Computed values

[LAK ΔSCF on r²SCAN geometries] InGaZnO₄ with an amorphous structure, Zn atom (neighbours O at 1.91, 1.91, 1.97 and 2.39 Å; nearest metal Ga at 2.84 Å; 2.69 Å from the defect) at an O vacancy (charge +2; the missing O was bonded to 1 In, 1 Ga and 1 Zn; nearest metals In at 2.2 Å, Ga at 2.4 Å, Zn at 2.7 Å, Zn at 2.8 Å and In at 3.2 Å) (remark: not checked against measurements; a learned potential made the glass; without the cell's charged background, about 0.2 eV higher per unit of positive charge): Zn 2p core-level shift (CLS) from the mean Zn binding energy in the pristine film = 0.74 eV